First-principles data

## ordered GaTe0.5S0.5 (P-3m1), under uniaxial strain of +0.8% in the [1-100] direction
HSE06+D3 results
computed smallest direct gap: 0.683 eV
energy relative to the unstrained cell: 0.337 meV/atom
uniaxial stress, positive in tension: 0.660 GPa

## ordered Cd0.25Hg0.25Zn0.5S (I-42m)
r2SCAN results
computed smallest direct gap: 1.405 eV

## SrTa2As2O11 (Cm), lattice fixed to that of SrTa2V2O11
r2SCAN results
computed smallest direct gap: 3.120 eV

## MgHCl (P6_3/mmc)
GLLB-SC results
computed smallest direct gap: 6.694 eV